r2SCAN meta-GGA gives Mg6Rh5Pt [Immm] a per-atom electron population of the occupied Rh(4d) states of 8.9, a centroid of the occupied Rh 4d PDOS (E_F = 0) of -1.74 eV, a per-atom electron population of the occupied Pt(5d) states of 9.4 and a centroid of the occupied Pt 5d PDOS (E_F = 0) of -3.11 eV. r2SCAN meta-GGA predicts that BaMg₃Pt₂ [C2/m, #12] has a per-atom electron population of the occupied Ba(5p) states of 6.0, a centroid of the occupied Ba 5p PDOS (E_F = 0) of -13.65 eV, a per-atom electron population of the occupied Pt(5d) states of 9.5 and a centroid of the occupied Pt 5d PDOS (E_F = 0) of -3.06 eV. r2SCAN+rVV10 gives BiInLa₄N [Cmcm, #63] a per-atom electron population of the occupied N(2p) states of 3.8 and a centroid of the occupied N 2p PDOS (E_F = 0) of -3.34 eV. r2SCAN meta-GGA gives LaAgZn2 [Fm-3m] a per-atom electron population of the occupied Zn(3d) states of 9.9 and a centroid of the occupied Zn 3d PDOS (E_F = 0) of -7.31 eV. r2SCAN meta-GGA gives AlB₆Hf₂ [P6/mmm, #191] a per-atom electron population of the occupied Hf(5d) states of 3.1, a centroid of the occupied Hf 5d PDOS (E_F = 0) of -4.23 eV, a per-atom electron population of the occupied Al(3p) states of 1.4, a centroid of the occupied Al 3p PDOS (E_F = 0) of -7.62 eV, a per-atom electron population of the occupied B(2p) states of 2.6 and a centroid of the occupied B 2p PDOS (E_F = 0) of -5.35 eV. r2SCAN meta-GGA gives MgRh₃Si₇ [R3̄c, #167] a per-atom electron population of the occupied Rh(4d) states of 8.4, a centroid of the occupied Rh 4d PDOS (E_F = 0) of -3.67 eV, a per-atom electron population of the occupied Si(3p) states of 2.7 and a centroid of the occupied Si 3p PDOS (E_F = 0) of -4.50 eV. r2SCAN+rVV10 gives Br₂CeF [R3m, #160] a per-atom electron population of the occupied F(2p) states of 5.4 and a F 2p-band center vs. VBM (occupied states) of -6.41 eV. r2SCAN meta-GGA predicts that Am₂B₂MgO₆ [C2/m, #12] has a per-atom electron population of the occupied Am(6d) states of 0.9, an Am 6d-band center vs. VBM (occupied states) of -6.80 eV, a per-atom electron population of the occupied Am(5f) states of 6.9, an Am 5f-band center vs. VBM (occupied states) of -0.53 eV, a per-atom electron population of the occupied B(2p) states of 1.0 and a B 2p-band center vs. VBM (occupied states) of -8.63 eV. r2SCAN+rVV10 gives Se₄SiSr₂ [P2₁/m, #11] a per-atom electron population of the occupied Si(3p) states of 2.3, a per-atom electron population of the occupied Se(4p) states of 5.0 and a Se 4p-band center vs. VBM (occupied states) of -1.98 eV. r2SCAN meta-GGA predicts that Ag₇Mg₃Zn₂ [I4/mmm, #139] has a per-atom electron population of the occupied Ag(4d) states of 9.9, a centroid of the occupied Ag 4d PDOS (E_F = 0) of -5.27 eV, a per-atom electron population of the occupied Zn(3d) states of 10 and a centroid of the occupied Zn 3d PDOS (E_F = 0) of -7.71 eV. r2SCAN meta-GGA predicts that Ge₆Mg₇Y₄ [C2/m, #12] has a per-atom electron population of the occupied Y(4d) states of 2.2, a centroid of the occupied Y 4d PDOS (E_F = 0) of -2.51 eV, a per-atom electron population of the occupied Ge(4s) states of 1.5, a centroid of the occupied Ge 4s PDOS (E_F = 0) of -9.00 eV, a per-atom electron population of the occupied Ge(4p) states of 3.9 and a centroid of the occupied Ge 4p PDOS (E_F = 0) of -2.70 eV. r2SCAN+rVV10 gives C₂₆H₂₂Ag₂F₁₄O₄S₂ [P1̄, #2] a per-atom electron population of the occupied Ag(4d) states of 9.9, an Ag 4d-band center vs. VBM (occupied states) of -2.43 eV, a per-atom electron population of the occupied H(1s) states of 0.7, a H 1s-band center vs. VBM (occupied states) of -5.76 eV, a per-atom electron population of the occupied C(2p) states of 2.5 and a C 2p-band center vs. VBM (occupied states) of -5.66 eV.